crystal  space group  case  method  remark  result
intermetallic RhPd$_{8}$(1 1 0) surface  I4/mmm, tetragonal  5.8-Å-thick slab  DFT (PBEsol)  doubtful  DOS near E$_{F}$ (about ±0.2 eV) 2.230 states/eV per atom
calcium titanium fluoride (CaTiF$_{6}$)  Fm$\bar{3}$m, cubic  (0 0 1)-oriented surface, 12.3-Å-thick slab  DFT-LDA  -  computed minimum direct band gap 4.599 eV
calcium cobalt platinum nitride (Ca$_{2}$CoPtN)  P4/mmm, tetragonal  -  r2SCAN meta-GGA  -  lattice constant a 4.987 Å; unit cell dimension c 3.455 Å
ilmenite-type LiNbO3  R-3  Te substituting for Nb, 1 in 8  r2SCAN meta-GGA  -  lattice constant a 5.230 Å; unit cell dimension c 14.22 Å; average distance from the dopant site to its 6 nearest neighbors 2.040 Å; volume change per atom 0.756 %
Au$_{2}$Bi$_{2}$Ge  P$\bar{1}$, triclinic  -  DFT-LDA  -  computed band gap E$_{g}$ 0.00 eV
intermetallic Mg$_{5}$Sc$_{3}$  Cmmm, orthorhombic  Lu-for-Sc substitution (14-fold site), sublattice concentration 1/12  vdW-DF2  -  DOS near E$_{F}$ (about ±0.4 eV) 0.914 states/eV per atom
manganese gallium silicide (Mn$_{2}$Ga$_{2}$Si)  P$\bar{3}$m1, trigonal  (0001)-oriented surface, 5.0-Å-thick slab  r2SCAN meta-GGA  doubtful  DOS near E$_{F}$ (about ±0.2 eV) 0.499 states/eV per atom; spin polarization ratio near the Fermi energy -25.27 %
intermetallic CoNi$_{3}$Cu$_{2}$  P$\bar{3}$m1, trigonal  -  r2SCAN meta-GGA  -  stiffness matrix element C13 108.6 GPa; stiffness matrix element C33 349.9 GPa; stiffness matrix element C44 64.82 GPa; highest spin magnetic moment among all atomic sites 2.073 Bohr magnetons; VRH Poisson's ratio 0.320; polycrystalline longitudinal sound velocity 5.730 km s⁻¹
intermetallic YZr$_{5}$In$_{6}$(0 0 1) surface  Immm, orthorhombic  6.7-Å-thick slab  HSE06 hybrid DFT  -  work function φ 3.91 eV
intermetallic CaTiNbIr$_{2}$  I$\bar{4}$m2, tetragonal  Hf-for-Ca substitution, sublattice concentration 1/5  PET-OMAD-S (machine-learned potential)  -  substitution energy 0.80 eV
intermetallic YMnPt$_{6}$  P4/mmm, tetragonal  -  HSE06 hybrid DFT  -  DOS near E$_{F}$ (about ±0.4 eV) 0.489 states/eV per atom; spin polarization ratio near the Fermi energy 1.11 %; highest spin magnetic moment among all atomic sites 4.364 Bohr magnetons
intermetallic Ni$_{3}$AgSn$_{3}$(0 1 0) surface  Cm, monoclinic  8.2-Å-thick slab  r2SCAN meta-GGA  -  computed band gap E$_{g}$ 0.00 eV
intermetallic BaCaAu$_{2}$  P4/mmm, tetragonal  -  HSE06 hybrid DFT  -  computed band gap E$_{g}$ 0.00 eV
As$_{2}$Ga$_{5}$InP$_{4}$  C222, orthorhombic  neutral P-on-Ga antisite (site 2 of 3), supercell size: 24 atoms  DFT-LDA  -  computed HOMO-LUMO energy gap ΔE$_{HL}$ 0.000 eV
GaAl3Sb4  I-42m  neutral Sb-on-Ga antisite, 32-atom cell  HSE06 hybrid DFT  -  computed largest eigenvalue gap in the neighborhood of the Fermi level 0.206 eV; computed HOMO-LUMO energy gap ΔE$_{HL}$ 0.000 eV
Ge$_{2}$Se$_{10}$Sn$_{3}$  P$\bar{3}$m1, trigonal  Pb-for-Sn substitution (site 2 of 2), sublattice concentration 1/9  HSE06 hybrid DFT  doubtful: it includes the strain energy of another functional's geometry  substitution energy 1.91 eV
intermetallic PdNiZnIn(1 1 0) surface  F$\bar{4}$3m, cubic  6.5-Å-thick slab  GAM  -  DOS near E$_{F}$ (about ±0.2 eV) 0.575 states/eV per atom
intermetallic Ru$_{3}$Ir$_{2}$  P$\bar{6}$m2, hexagonal  -  rev-vdW-DF2  -  DOS near E$_{F}$ (about ±0.4 eV) 0.890 states/eV per atom
Pb$_{4}$SeTe$_{3}$  Pmmm, orthorhombic  neutral vacant Pb site (site 3 of 3), 32-atom supercell, referenced to the pure elements  DFT (PBEsol)  doubtful  defect formation enthalpy ΔH$_{f}$ 2.06 eV
manganese selenide (MnSe)  P6$_{3}$/mmc, hexagonal  (11$\bar{2}$0)-oriented surface, 5.6-Å-thick slab  DFT (PBEsol)  not the ground state  DOS near E$_{F}$ (about ±0.4 eV) 0.808 states/eV per atom; spin polarization ratio near the Fermi energy -2.36 %; highest spin magnetic moment among all atomic sites 3.687 Bohr magnetons
chalcopyrite As$_{2}$SiZn  I$\bar{4}$2d, tetragonal  Se-for-Zn substitution, sublattice concentration 1/10  r2SCAN meta-GGA  -  substitution energy 2.81 eV
Ag6 La7 Nd1 Rh2  Fmm2, #42  -  DFT (PBEsol)  -  heat of formation -0.33 eV atom⁻¹
Pb$_{3}$SeTe$_{2}$  P4/nmm, tetragonal  -  PET-OMAD-S (machine-learned potential)  -  heat of formation -0.41 eV atom⁻¹
intermetallic Rh$_{4}$Ni(1 0 1) surface  I4/m, tetragonal  9.4-Å-thick slab  rev-vdW-DF2  -  work function φ 4.90 eV